First-principles data

According to TASK on r2SCAN geometries, bulk InAs (F-43m) in which 3.12% of the indium sites are occupied by germanium (impurity density 5.6×10²⁰ cm⁻³) (without spin-orbit coupling, r2SCAN+rVV10 cell size and shape kept as before doping, periodically spaced neutral dopants) (remark: not checked against measurements) has a Fermi level above the conduction band edge (undoped host with as many electrons in rigid bands) of 1.256 eV and a density of states at the Fermi level (undoped host with as many electrons in rigid bands) of 3.1e+21 per eV per cm³.
According to r2SCAN + T-matrix and Boltzmann transport, V on Si's site in 4H-SiC (P63mc) (4H polytype, quasi-cubic (k) Si site, charge -1, 2 unpaired electrons, no free-carrier scattering, 1e20 defects/cm³, averaged over directions) (remark: this method missed its lab check on dopants that give free carriers; the defect's scattering is probably a little low; leaves out scattering by the defect's spin or reorientation) has a reduction of the lattice thermal conductivity at 300 K of 49 % and an added thermal resistivity at 300 K of 2.2 m K/kW.
At the ωB97M-V//ωB97X-D3(BJ) level, the gas-phase dissociation SiHFClBr⁻ → SiHFCl⁻ + Br (remark: not checked against measurements) shows a dissociation energy at 0 K of 2.40 eV.
According to LAK on r2SCAN geometries, an O atom (bonded to 1 Ga and 3 Zn; 3.01 Å from the defect) at interstitial H (charge -1; as H on metal; nearest metals Zn at 1.6 Å, Zn at 1.7 Å, Ga at 2.3 Å, Zn at 2.8 Å and In at 3.1 Å) in amorphous In-Ga-Zn oxide (In:Ga:Zn = 1:3:6) (remark: such values missed their lab check; a learned potential made the glass; usually not the lowest form at this charge) has a quadrupole coupling C_Q of ¹⁷O of 2.35 MHz.
According to RPBE on r2SCAN+rVV10 geometries, a shorted capacitor of polar (Pca21) Hf0.5Zr0.5O2 (001) between Mo(110) electrodes (8 cation planes thick, ordered alloy, bcc Mo strained to fit the film, abrupt single-domain model, polarization counted from cubic fluorite, with 1/2 O added for each outermost cation at its top interface, polarized toward the top interface) (remark: not checked against measurements) has an out-of-plane electric field in the film (negative if it opposes the polarization) of -0.4 MV/cm.
At the r2SCAN+rVV10 level, the polar o-phase of HfO2 (Pca2₁) (coherently strained (101) film, -2% biaxial, single ferroelectric domain, 1-axis long, 3-axis parallel to the fluorite-referenced polarization) shows a clamped-ion piezoelectric constant e33 of 0.63 C/m², an internal-strain part of the piezoelectric constant e33 of -2.29 C/m² and a clamped-ion elastic constant C33 of 470 GPa.
According to ωB97M-V//r2SCAN+rVV10, trisilylamine adsorbed on fluorinated α-Al2O3(0001), with 15.3 bridging F per nm² (associative (non-dissociative) adsorption at 0.73 nm⁻²) (remark: not checked against measurements) has an adsorption energy (negative if bound) of -0.45 eV.
At the HSE06-D3(BJ)//r2SCAN+rVV10 level, the reaction SiH2Cl2(g) → SiH2Cl* + Cl* (dissociative adsorption; SiH2Cl goes to the Ge atom and Cl to the Sn atom) at the two atoms of one dimer (bare Ge and bare Sn) on otherwise H-passivated Ge(001)-2×1 surface (slab model with a 2.56 nm² lateral cell) (remark: not checked against measurements) shows an adsorption energy before reaction (negative if bound) of -0.62 eV and a reaction energy (from the separated reactants to the product) of -1.61 eV.
At the r2SCAN-D4//ωB97X-D3(BJ) level, H atom elimination from SiHCl2I upon gas-phase electron capture to leave the SiCl2I⁻ anion (remark: not checked against measurements) shows a thermochemical threshold energy at 0 K of 0.69 eV.
At the r²SCAN level, an unsupported Ø 0.43 nm nanowire with [110] axial orientation, made of tetragonal TaAs (tantalum arsenide) (I41md) (Ta2As2 per period, 4 atoms in total) (remark: not checked against measurements; magnetic here, unlike the bulk, perhaps spuriously) shows an excess energy over the bulk crystal (0 K) of 1.734 eV/atom and an excess energy per nominal surface area (0 K) of 1.70 J/m².
At the CCSD(T)//ωB97X-D3(BJ) level, RhS2 → RhS + S (gas phase) (remark: not checked against measurements; some of this molecule's thresholds have a large triples correction; a ground state's spin is unsure; a species has a lower, rearranged form) shows a bond dissociation energy at 0 K of 3.25 eV.
At the optB88-vdW//rev-vdW-DF2 level, formation of cyclo[C(CHCH3)CCHCHCH]* and H* from cyclo[C(CH2CH3)CCHCHCH]* on the Ru(10-15) facet (remark: the same calculation in rev-vdW-DF2 missed its lab check) shows an activation barrier from the adsorbed reactant of 0.51 eV.
At the GGA-PBEsol level, the point defect Se_Si in Si (silicon) (defect charge +1, spin magnetic moment 1 μB) (remark: from a small supercell, whose images affect the defect strongly) shows a distance from Se to Si (the 3 nearest Si) of 2.52 Å, a stretching force constant between Se and Si (the 3 nearest Si) of 2.4 eV/Å², a distance from Se to Si (the 4th nearest Si) of 2.53 Å and a stretching force constant between Se and Si (the 4th nearest Si) of 2.9 eV/Å².
According to transition-state theory on r2SCAN+rVV10, one Al adatom on Al(111) with substitutional Ta at x = 0.25 in the first atomic layer (remark: not checked against measurements; the added element's arrangement is assumed) has a rate per path of hopping in the easiest direction (25 °C) of 1.3e+06 s⁻¹, a rate per path of hopping in the easiest direction (100 °C) of 2.3e+07 s⁻¹, a rate per path of hopping in the easiest direction (250 °C) of 5.8e+08 s⁻¹ and a rate per path of hopping in the easiest direction (400 °C) of 3.5e+09 s⁻¹.
At the r2SCAN+rVV10 level, a surface Ga atom (bonded to 5 O and F; 2.9 Å below the surface's top heavy atom; one of 4 alike) of fluorinated β-Ga2O3(010), with 2.9 terminal F and 8.7 bridging F per nm² (remark: the surface is metastable, as it has a lower form) shows a shortest bond length Ga-O of 1.90 Å, a longest bond length Ga-O of 2.08 Å and a bond length Ga-F of 2.01 Å.
At the GGA-PBEsol level, pseudomorphic Pb on Mg(0001) (remark: the same calculation in r2SCAN+rVV10 missed its lab check on wetting) shows an energy per atom to add monolayer 1 from the unstrained bulk metal (negative if it wets) of -0.06 eV, an energy per atom to add monolayer 2 from the unstrained bulk metal of 0.27 eV, a change in surface energy from the first monolayer, against the bulk metal of -0.12 J/m² and an energy per atom to bury the first monolayer under the substrate's top layer of 0.13 eV.
At the ωB97X-D3(BJ) level, gaseous Si(allyl)Cl3 (name: (allyl)trichlorosilane) shows a shortest Si-C distance (center to ligand) of 1.853 Å, a longest Si-C distance (center to ligand) of 3.698 Å, a Si-Cl distance (center to ligand) of 2.031 Å, a smallest Cl-Si-Cl angle of 108 degrees, a largest Cl-Si-Cl angle of 109 degrees and a smallest Cl-Si-allyl angle of 92 degrees.
At the PBEsol ΔSCF on r2SCAN+rVV10 geometries level, a surface Zn atom (bonded to H and 3 O; 1.6 Å below the adsorbate-free surface's top heavy atom) beside intact adsorbed SiH3(NiPr2) on bare a-InGaZnO4 (adsorbate coverage of 0.86 per nm²) (remark: its lab check passed, but had no case like this; one small patch, and a learned potential made the glass; partly dissociated, with a bond stretched by over 18%; at best metastable, as a reacted form is lower; a bond of the surface opens) shows a core-level Zn 2p3/2 binding-energy shift (relative to the substrate's own line) of 0.13 eV.
According to harmonic transition-state theory on optB88-vdW//rev-vdW-DF2, the dissociation of adsorbed CH2CHCHCH into adsorbed CHCHCHCH and H on Mo(110) (remark: the same calculation in rev-vdW-DF2 missed its lab check on barriers) has a log10 of the forward rate constant in s⁻¹ (200 °C) of 10.8, a log10 of the forward rate constant in s⁻¹ (300 °C) of 11.2, a log10 of the forward rate constant in s⁻¹ (400 °C) of 11.5 and a log10 of the backward rate constant in s⁻¹ (300 °C, per site at unit coverages) of 4.9.
At the r²SCAN level, the (Vac_As + Vac_Ga) complex in GaAs (gallium arsenide) (net charge 0 e) shows a Bader charge of As (mean over 3 atoms 2.8 Å from the defect's centre) of -0.52 e, a Bader charge of Ga (mean over 3 atoms 3.6 Å from the defect's centre) of 0.61 e, a Bader charge of Ga (mean over 6 atoms 4.1 Å from the defect's centre) of 0.64 e, a Bader charge of Ga (mean over 3 atoms 4.9 Å from the defect's centre) of 0.64 e and a Bader charge of As (mean over 2 atoms 5.1 Å from the defect's centre) of -0.67 e.
At the transition-state theory on ωB97M-V//r2SCAN+rVV10 level, the reaction O-H* + HfCl4 → O-HfCl3* + HCl at a full inhibitor layer of acetic acid (bound by AcOH + OH* → C2H3O2* + H2O; 3.4 per nm²) on amorphous WO3 with 4.1 OH per nm² (a model of tungsten's native oxide) (1.46 nm² cell, gas at 10 Pa) (remark: not checked against measurements; from a constrained structure, not a true saddle; one patch of a glass that a learned potential made; with estimated vibrations) shows a Arrhenius activation energy of the reaction from the adsorbed state (250 °C) of 1.70 eV, a log10 of the rate constant of the reaction from the adsorbed state in s⁻¹ (250 °C) of -2.8, a log10 of the reverse rate constant in s⁻¹ (250 °C) of 1.9 and a log10 of the reaction probability per collision (250 °C) of -6.5.
According to DD-r2SCAN, P on Si's site next to P on Si's site in β-Si3N4 (P63/m) (in its lowest form at each charge) (remark: the pair may not be bound; not checked against measurements) has a relaxation volume (charge +2, Fermi level at the valence band top) of -5.8 Å³, a relaxation volume (charge +2, Fermi level at the conduction band bottom) of -1.3 Å³, a slope of the formation energy with tensile biaxial strain in the (001) plane (charge +2, Fermi level at the valence band top) of 116 meV/%, a slope of the formation energy with tensile strain under uniaxial stress along [100] (charge +2, Fermi level at the valence band top, minimum over orientations) of 23 meV/% and a slope of the formation energy with tensile strain under uniaxial stress along [100] (charge +2, Fermi level at the valence band top, maximum over orientations) of 43 meV/%.
At the r²SCAN level, an O atom (bonded to 1 Ga and 2 Zn; 2.77 Å from the defect) at interstitial H (charge -1; as H on metal; nearest metals Zn at 1.7 Å, Zn at 1.7 Å, Zn at 2.7 Å, In at 2.9 Å and Zn at 3.0 Å) in amorphous In-Ga-Zn oxide (In:Ga:Zn = 1:1:2) (remark: not checked against measurements; a learned potential made the glass; usually not the lowest form at this charge; without the cell's charged background, about 0.2 eV higher per unit of positive charge; with the core hole its sign may differ) shows an initial-state O 1s binding-energy shift (relative to its element's mean in the defect-free film) of -0.54 eV and an initial-state O 1s binding-energy shift (relative to the same atom without the defect) of -0.18 eV.
At the r2SCAN+rVV10 level, one H2 molecule in amorphous Si4O5N2 network (site of lowest insertion energy in one supercell, nearest atom of the unperturbed glass 2.76 Å from its center, tightest contact H–O 2.45 Å, thermal motion neglected) (remark: a learned potential made the glass) shows a harmonic wavenumber of the guest with the glass held still (highest mode) of 4350 cm-1, a harmonic wavenumber of the guest with the glass held still (2nd highest mode) of 400 cm-1, a harmonic wavenumber of the guest with the glass held still (3rd highest mode) of 350 cm-1, a harmonic wavenumber of the guest with the glass held still (4th highest mode) of 300 cm-1 and a harmonic wavenumber of the guest with the glass held still (5th highest mode) of 280 cm-1.